r²SCAN+rVV10 run on tetragonal BaWO4 (101) on a tetragonal SnO2 (101) substrate finished: work of separation (WoS) = 1.02 J/m², shortest nearest-neighbor distance across the interface = 2.08 Å, interfacial dipole = -2.17 eV